First-principles data

We ran DFT (PBEsol) on wurtzite AlN with 2.08% Li and 4.17% Ti on the cation sublattice (stress-free, single Al$_{45}$Ti$_2$LiN$_{48}$ special quasirandom structure, collective polarization reversal through the hexagonal-BN-like intermediate) (remark: the same calculation in r2SCAN+rVV10 missed its lab check; real films switch at far lower fields) and found that its E$_c$ (intrinsic, max. path slope, forward) is 21.8 MV/cm and its intrinsic coercive field for backward switching, from the steepest slope of the energy path is 21.9 MV/cm.
We ran DFT-LDA on polar o-HfO$_2$ co-doped on the cation sublattice with Ba (6.25%) and W (6.25%) (cell relaxed to zero stress, single Hf$_{28}$Ba$_2$W$_2$O$_{64}$ SQS, all units switched together via the tetragonal structure) (remark: the same calculation in r2SCAN+rVV10 missed its lab check; real films switch at far lower fields) and found that its E$_c$ (intrinsic, max. path slope, forward) is 8.5 MV/cm and its intrinsic coercive field for backward switching, from the steepest slope of the energy path is 10.2 MV/cm.
When wurtzite ZnO with Li on 25% of the cation sites and Ga on 25% of the cation sites (stress-free, one quasi-random Zn24Li12Ga12O48 cell, uniform polarization reversal through the layered hexagonal structure) is calculated with r²SCAN+rVV10 (remark: this method missed its lab check; real films switch at far lower fields), the E$_c$ (intrinsic, max. path slope, forward) is 13.7 MV/cm and the intrinsic coercive field for backward switching, from the steepest slope of the energy path is 13.0 MV/cm.
When polar orthorhombic (Pca21) Hf0.5Zr0.5O2 with Sc on 12.5% of the cation sites and compensating vacancies on 3.12% of the O sites ((111) film at -2% biaxial strain, one quasi-random Hf14Zr14Sc4O62 cell, uniform polarization reversal through the tetragonal structure) is calculated with r²SCAN+rVV10 (remark: this method missed its lab check; the polar phase is strongly distorted; real films switch at far lower fields), the E$_c$ (intrinsic, max. path slope, forward) is 5.0 MV/cm and the intrinsic coercive field for backward switching, from the steepest slope of the energy path is 3.7 MV/cm.
When wurtzite Zn0.67Mg0.33O with Sc on 8.33% of the cation sites and compensating vacancies on 4.17% of the cation sites (stress-free, one quasi-random Zn26Mg16Sc4O48 cell, uniform polarization reversal through the layered hexagonal structure) is calculated with r2SCAN meta-GGA (remark: the same calculation in r2SCAN+rVV10 missed its lab check; real films switch at far lower fields), the E$_c$ (intrinsic, max. path slope, forward) is 3.1 MV/cm and the intrinsic coercive field for backward switching, from the steepest slope of the energy path is 2.2 MV/cm.
When O-deficient orthorhombic Pca2_1 Hf$_{0.5}$Zr$_{0.5}$O$_2$ with uncompensated vacancies on 3.12% of the O sites ((111) epitaxial film, biaxial strain of +2%, alloy modelled by one Hf$_{16}$Zr$_{16}$O$_{62}$ SQS, spatially uniform switching by oxygen transit through the metal planes, via Pbcm) is calculated with r²SCAN+rVV10 (remark: this method missed its lab check; real films switch at far lower fields), the E$_c$ (intrinsic, max. path slope, forward) is 15.3 MV/cm and the intrinsic coercive field for backward switching, from the steepest slope of the energy path is 15.5 MV/cm.
When wurtzite Zn$_{0.67}$Mg$_{0.33}$O with 2.08% of the anions replaced by Se (stress-free, single Zn$_{32}$Mg$_{16}$O$_{47}$Se special quasirandom structure, collective polarization reversal through the hexagonal-BN-like intermediate) is calculated with DFT-LDA (remark: the same calculation in r2SCAN+rVV10 missed its lab check; real films switch at far lower fields), the E$_c$ (intrinsic, max. path slope, forward) is 13.2 MV/cm and the intrinsic coercive field for backward switching, from the steepest slope of the energy path is 12.1 MV/cm.
We ran DFT-LDA on Sr-doped polar orthorhombic Hf$_{0.5}$Zr$_{0.5}$O$_2$ (Pca2₁) with Sr on 3.12% of cation sites and charge-compensating vacancies on 1.56% of O sites ((111) epitaxial film, biaxial strain of +1%, alloy modelled by one Zr$_{16}$Hf$_{15}$SrO$_{63}$ SQS, spatially uniform switching by oxygen transit through the metal planes, via Pbcm) (remark: the same calculation in r2SCAN+rVV10 missed its lab check; real films switch at far lower fields) and found that its E$_c$ (intrinsic, max. path slope, forward) is 20.0 MV/cm and its intrinsic coercive field for backward switching, from the steepest slope of the energy path is 17.7 MV/cm.